DFT results

[B3LYP-D4/C-PCM with no outer waters] [VO2(C2H4NO2)(H2O)] dissolved in water, distorted trigonal bipyramidal, singlet, ligand bound by 1 amine N and 1 carboxyl O; ligand, in any protonation state: glycinate: bond length from V to the ligand's carboxyl O = 1.969 Å, bond length from V to the ligand's amine N = 2.122 Å, bond length from V to oxo = 1.612 Å, bond length from V to water = 2.078 Å